First-principles data

| formula | space group | method | result |
|---|---|---|---|
| ThNiSi3 | Cmmm | DFT (r2SCAN) | electrons per atom (filled shells, Si 3p) 2.7; band centre from the Fermi level (filled shells, Si 3p) -3.93 eV |
| C₂₀H₃₂CdN₄O₆S₂ | #2 | r²SCAN+rVV10 | electrons per atom (filled shells, N 2p) 3.8; band centre from the valence band top (filled shells, N 2p) -4.60 eV; electrons per atom (filled shells, H 1s) 0.7; band centre from the valence band top (filled shells, H 1s) -5.52 eV; electrons per atom (filled shells, Cd 4d) 10; band centre from the valence band top (filled shells, Cd 4d) -6.37 eV |
| ScAu₄ZnAl₂ | #166 | DFT (r2SCAN) | electrons per atom (filled shells, Sc 3d) 1.9; band centre from the Fermi level (filled shells, Sc 3d) -2.33 eV; electrons per atom (filled shells, Au 5d) 9.6; band centre from the Fermi level (filled shells, Au 5d) -5.42 eV; electrons per atom (filled shells, Zn 3d) 10; band centre from the Fermi level (filled shells, Zn 3d) -8.04 eV |
| Pt₇Ge₂B₂ | #65 | DFT (r2SCAN) | electrons per atom (filled shells, B 2p) 2.5; band centre from the Fermi level (filled shells, B 2p) -5.52 eV |
| TlSO₂Cl | #4 | r²SCAN+rVV10 | electrons per atom (filled shells, Cl 3p) 5.4; band centre from the valence band top (filled shells, Cl 3p) -1.54 eV; electrons per atom (filled shells, O 2p) 4.7; band centre from the valence band top (filled shells, O 2p) -3.80 eV |
| In10GaSn4 | I4/m | DFT (r2SCAN) | electrons per atom (filled shells, In 5s) 1.3; band centre from the Fermi level (filled shells, In 5s) -4.57 eV; electrons per atom (filled shells, In 5p) 1.6; band centre from the Fermi level (filled shells, In 5p) -3.59 eV; electrons per atom (filled shells, Ga 4s) 1.2; band centre from the Fermi level (filled shells, Ga 4s) -6.16 eV |
| La₂Ag₃Al₄Sn | #115 | DFT (r2SCAN) | electrons per atom (filled shells, Al 3p) 2.3; band centre from the Fermi level (filled shells, Al 3p) -2.72 eV; electrons per atom (filled shells, Sn 5s) 1.2; band centre from the Fermi level (filled shells, Sn 5s) -8.18 eV; electrons per atom (filled shells, Sn 5p) 2.8; band centre from the Fermi level (filled shells, Sn 5p) -3.57 eV |
| C₁₆H₁₃Cl₃N₂O₃S | #2 | r²SCAN+rVV10 | electrons per atom (filled shells, C 2p) 2.6; band centre from the valence band top (filled shells, C 2p) -5.17 eV; electrons per atom (filled shells, H 1s) 0.7; band centre from the valence band top (filled shells, H 1s) -4.84 eV; electrons per atom (filled shells, O 2p) 4.6; band centre from the valence band top (filled shells, O 2p) -3.49 eV |